{"compound": "amorphous SiO2 surface with an OH density of 4.1 nm⁻²", "system": "tetrakis(dimethylamido)titanium adsorbed, lateral cell area: 1.45 nm²", "method": "r2SCAN+rVV10", "remark": "not checked against measurements; one patch of a glass that a learned potential made; the slab has a lower form", "adsorption energy of the intact molecule, negative when bound [eV]": -1.29}